Calculated properties

- cubic In₂O₃, Mo on the In site, charge +2, spin 1/2, on the In site with 6 O at a mean 2.19 Å, about C2 symmetry, nucleus: In with 6 O at 2.11 to 2.29 Å, 3.39 Å from the atom with the most spin, mean of 2 alike: r2SCAN on HSE06 geometries (remark: the isotropic part lacks core polarization) Fermi contact hyperfine parameter a of ¹¹⁵In 274 MHz, b(¹¹⁵In) (A∥ = a + 2b) 5.28 MHz